DFT results

* TiSi2-type titanium digermanide, (311) surface plane, slab: large: DFT-r2SCAN adsorption energy E_ads of H at the r2SCAN level -0.03 eV
* LiPt4Sn7 in P-43m, (111) surface plane, slab: large: BEEF-vdW, on RPBE's structures O adsorption energy (BEEF-vdW) 0.57 eV, ΔE_CO* (BEEF-vdW) -0.77 eV, oxygen adsorption energy minus CO adsorption energy calculated with the BEEF-vdW functional 1.34 eV
* LuMgScTiO6 in R-3: DFT-HSE06 calculated minimum direct energy gap 4.93 eV
* Hf5Ti2Sn2N6 in P-6m2: DFT-r2SCAN shear modulus 107 GPa, Young's modulus (Y) 269 GPa
* Ni2SnAs in Pbcm: r²SCAN+rVV10 crystallographic density D_x 8.49 g/cm3, E_hull (compound itself excluded from the hull) 12 meV per atom, cohesive energy 4.39 eV atom⁻¹, DOS(E_F) 0.54 per eV per atom
* NaGeP in P63mc: r²SCAN+rVV10 shear modulus 32 GPa, Young's modulus (Y) 78 GPa
* CdSb2O6 in P-31m: DFT-r2SCAN total magnetic moment per atom 0.00 μB/atom
* La3Fe2Sb6 in P21/m, elements: metals: DFT-r2SCAN (remark: another defect is cheaper) lowest antisite pair formation energy 2.68 eV
* Si2As2H7 in P-1: DFT-r2SCAN formation energy per atom 0.03 eV atom⁻¹
* Pa3Ge in I-42m, (210) surface plane: DFT-r2SCAN work function Φ 3.40 eV
* LiNbO3-type PbZnO3 in R3c: DFT-HSE06 total magnetic moment per atom 0.00 μB/atom
* YbIr2Ge2 in P4/nmm, (103) surface plane: DFT-r2SCAN surface energy γ 1.39 J/m^2
* VW4 in I4/mmm, copper dissolved at low concentration: DFT-r2SCAN copper heat of solution 1.71 eV, E_sol(Cu) at the solubility limit 1.71 eV, Cu-induced volume change per dopant atom -2.5 Å^3, solution enthalpy difference (at saturation minus from the element) 0.00 eV
* Ac2NTe in P4/nmm, (001) surface plane: DFT-PBEsol work function Φ 1.64 eV
* Sc2TaN2 in P4/nmm, (210) surface plane: DFT-r2SCAN work function Φ 2.85 eV
* CaMo2As2 in P-6m2: DFT-HSE06 calculated bandgap 0.00 eV